Calculated properties

| Compound | Space group | Theory | Result |
|---|---|---|---|
| TiZr₄Te₈ | C2/m, No. 12 | r²SCAN+rVV10 | V/N 28.2 Å3/atom |
| GaCuPtMn | F4̄3m, No. 216 | r2SCAN | density of electronic states at εF 0.36 per eV per atom |
| AgRu₃Sc₄ | P4/mmm, No. 123 | r2SCAN | unscreened Drude plasma energy 4.52 eV; minimum unscreened ħω_p over polarizations 4.35 eV; lowest plasmon energy 10.95 eV; −Re(ε)/Im(ε) at a wavelength of 633 nm 0.22; solar absorptance of an opaque sample 42 %; visible light transmission (VLT) through a 10 nm film 33 % |
| Zn₂Ca | Fd3̄m, No. 227 | r2SCAN | λ_dip (reflectance) 550 nm; R_min at the reflectivity dip 68 % |
| Ga₃RhBa₃ | C2/m, No. 12 | r2SCAN | 4p orbital population per Ga atom (occupied states) 2.5; occupied Ga 4p band centre relative to EF -1.68 eV |
| Na2V(CO3)(SO4) | P21/m | r²SCAN+U | largest sphere-integrated spin magnetisation 2.24 μB |
| RbPa2SbS8 | Cm | r²SCAN+rVV10 | b-axis hole effective mass 0.23 m₀ |
| Al₅Pt₃La₂ | Cmc2₁, No. 36 | r2SCAN | average QTAIM atomic volume of La 20.6 Å^3; average QTAIM atomic volume of Pt 33.6 Å^3; average QTAIM atomic volume of Al 10.4 Å^3 |
| Rh₃Cr | Pm3̄m, No. 221 | r2SCAN | K0 241 GPa |
| Mg₄CsP₃ | P4/mmm, No. 123 | r²SCAN+rVV10 shifted to the HSE06 gap | refractive index n (λ → ∞) 2.49; high-frequency dielectric constant ε∞ 6.22; real part of the complex refractive index at 589 nm 2.72; long-wavelength Δn 0.032; optical birefringence at 589 nm 0.036; direct absorption onset at α = 1 μm⁻¹ 2.66 eV |
| GdRbTe₄ | P4/nbm, No. 125 | r²SCAN+rVV10 | absolute local spin moment on Gd including SOC 7.04 μB |
| RhMgBaSi | P4/nmm, No. 129 | r2SCAN | first-neighbor distance r(Rh–Si) 2.37 Å; shortest Mg–Mg distance 2.91 Å; first-neighbor distance r(Ba–Si) 3.41 Å |